Calculated properties

crystal	system	theory	remark	harmonic free energy of adsorption at 10 Pa (200 °C) [eV]	harmonic free energy of adsorption at 10 Pa (300 °C) [eV]	harmonic free energy of adsorption at 10 Pa (400 °C) [eV]
Al(acac)I2 on the Al-terminated NiAl(100) slab	acac: acetylacetonate	r2SCAN+rVV10//rev-vdW-DF2	the same calculation in rev-vdW-DF2 missed its lab check on binding energies	-2.54	-2.22	-1.91